Task: estimate the PBEsol ΔSCF on r2SCAN+rVV10 geometries result for an F atom (in F5W; bonded to W; accepting an H bond from O; one of 4 alike) of the adsorbed product of the step O-H* + WF6 → O-WF5* + HF on α-Al2O3 (0001) (hydroxylated, bridging OH: 15.3 nm⁻²) (surface coverage 0.73 nm⁻²) (remark: its lab check passed, but had no case like this; the product may have lower forms).
Answer: core-level F 1s binding energy (from the vacuum level of the adsorbate-free surface, calibrated to one measured line) 689.90 eV